DFT results

[DFT-PBE] ZrSiC2 (Cm), at 1.5 GPa: hole mass (harmonic mean over directions) = 1.607 m_e
[DFT-PBE] Ti3Co3Si2Ge (P-6), +2% biaxial strain in the (0001) plane: strain normal to the (0001) plane = -2.364 %
[DFT-PBEsol] MnZn4S5 (P3m1): calculated band gap = 0.28 eV
[hybrid DFT (HSE06)] LaMoP3 (Ama2): calculated band gap = 0.00 eV
[SCAN] SnS, two-dimensional crystal (remark: doubtful: it includes the strain energy of another functional's geometry): formation energy = -0.38 eV per atom
[GFN1-xTB (tight binding)] In2GaAlN4 (P3m1), (0001) in-plane biaxial strain of +0.5%: energy relative to the unstrained cell = 0.185 meV/atom, mean in-plane stress, positive in tension = 0.778 GPa
[DFT-PBE] Ca2CoNi2Ge2 (Pmma): lattice constant a = 8.924 Å, lattice constant b = 4.015 Å, lattice constant c = 7.060 Å
[DFT-PBEsol] InAlO3 (Cm) (remark: doubtful): hole mass (harmonic mean over directions) = 3.323 m_e
[DFT (LDA)] Sc2TaNbO8 (P2), under uniaxial strain of -1.2% in the [100] direction: volume = 11.2 Å³ per atom
[DFT (LDA)] Ca2LaCP (P4mm), at 4 GPa: calculated band gap = 0.00 eV
[DFT-PBEsol] GeSc2Te4 (I-4m2), (001) in-plane biaxial strain of +2.4%: lattice constant a = 5.972 Å, lattice constant c = 11.48 Å, density = 5.460 g/cm³, mean distance to the nearest neighbour = 2.867 Å, shortest distance from Sc to its first shell of neighbours = 2.834 Å, longest distance from Sc to its first shell of neighbours = 2.986 Å
[DFT-PBEsol] Ga4P3Sb (Cm): lattice constant a = 13.13 Å, lattice constant b = 3.961 Å, lattice constant c = 6.869 Å, density = 4.657 g/cm³, mean distance to the nearest neighbour = 2.381 Å, β of the conventional cell = 100.0 °
[PET-MAD-S 1.6 (machine-learned potential)] LiAlPtSn (F-43m) (remark: without LO-TO splitting): highest zone-center phonon frequency = 348 cm⁻¹
[PET-MAD-S 1.6 (machine-learned potential)] In5PAsSb3 (R3m): bulk modulus = 48 GPa
[PBE+U] Na5CoSO2 (P4/mmm), (001) in-plane biaxial strain of -1%: largest spin moment on one atom = 1.925 μB
[DFT-PBE] NiTe, sheet: work function = 4.48 eV
[DFT-PBEsol] Ba2HgCdO4 (P4/mmm): density = 6.612 g/cm³, mean distance to the nearest neighbour = 2.235 Å, lattice constant a = 4.239 Å, lattice constant c = 9.108 Å, mean distance from the Cd site to its 4 nearest neighbours = 2.119 Å
[HSE06@PBE] CdMg5O6 (Cm): calculated band gap = 3.51 eV
[DFT-PBEsol] Ga3O4 (Fd-3m): density of states within about 0.4 eV of the Fermi level = 0.208 states/eV per atom
[GW (G0W0@PBE)] Y2GaAlN4 (P3m1), at 3 GPa: calculated smallest direct gap = 2.461 eV
[DFT-PBEsol] Al2Pt (Fm-3m), in the unit cell of Al2Cu: mean distance to the nearest neighbour = 2.485 Å, mean distance from the Pt site to its 8 nearest neighbours = 2.485 Å
[r²SCAN+rVV10] Ge2SSe, two-dimensional crystal, biaxial strain ε_∥ = +2%: ionization potential = 4.78 eV
[DFT (LDA)] Na3V6N11 (P4bm), at 4 GPa: calculated band gap = 0.75 eV
[DFT-PBE] PtTe2, sheet (remark: doubtful): mean electron effective mass = 0.22 electron masses
[AM05] Cs2SnCdI6 (P4/m), biaxially strained by +1.5% in the (100) plane, cell otherwise fixed (remark: doubtful: it includes the strain energy of another functional's geometry): energy relative to the unstrained cell = 7.370 meV/atom
[DFT (r2SCAN)] SnGeGaSb3Te8 (Pm): mean distance from the Ga site to its 6 nearest neighbours = 2.937 Å
[MACE-MPA-0 (machine-learned potential)] BaCaZr2O6 (P4/mmm): energy relative to the Imm2 structure = 57.22 meV/atom
[PBE0@PBE] SnMgO2 (P4mm): calculated band gap = 2.93 eV
[DFT-PBEsol] FeNi3 (Pm-3m), in the unit cell of FePd3: density of states within about 0.2 eV of the Fermi level = 0.938 states/eV per atom, mean Fermi velocity = 2.646 10⁵ m/s, spin polarisation near the Fermi level = -61.77 %, largest spin moment on one atom = 3.205 μB [measured: unstrained FeNi3 (Cu3Au type (L1_2), Pm-3m): ordered moment = 2.97 μB (for Fe, 298 K, neutron diffraction and magnetization)]
[DFT (r2SCAN)] InGaTe2, sheet (remark: doubtful): mean electron effective mass = 0.14 electron masses
[optB88-vdW] Hf4ZrSe10 (P-3m1), +1.2% biaxial strain in the (0001) plane (remark: doubtful: the gap is so narrow that the bands may be inverted): hole mass (harmonic mean over directions) = 0.406 m_e
[DFT (r2SCAN)] SrSi2 (P6/mmm) (remark: doubtful): density of states within about 0.2 eV of the Fermi level = 0.558 states/eV per atom